DFT results

LAK on r2SCAN geometries gives an O atom (bonded to 2 In and 1 Ga; 2.78 Å from the defect) at an O vacancy holding one H (charge +1; as H on metal; the missing O was bonded to 1 In, 2 Ga and 1 Zn; nearest metals Ga at 1.8 Å, In at 2.0 Å, Ga at 2.5 Å, Zn at 2.6 Å and Ga at 3.7 Å) in amorphous In-Ga-Zn oxide (In:Ga:Zn = 1:2:1) (remark: such values missed their lab check; a learned potential made the glass) a nuclear quadrupole coupling constant C_Q of ¹⁷O of 4.51 MHz. HSE06 on r2SCAN geometries gives an O atom (bonded to 2 In and 1 Ga; 2.86 Å from the defect) at interstitial H (charge +1; as a hydroxyl; nearest metals Ga at 2.5 Å, Ga at 2.6 Å, In at 2.7 Å, In at 2.8 Å and In at 2.9 Å) in a-InGaO (In:Ga = 2:1) (remark: such values missed their lab check; a learned potential made the glass) a nuclear quadrupole coupling constant C_Q of ¹⁷O of 5.55 MHz.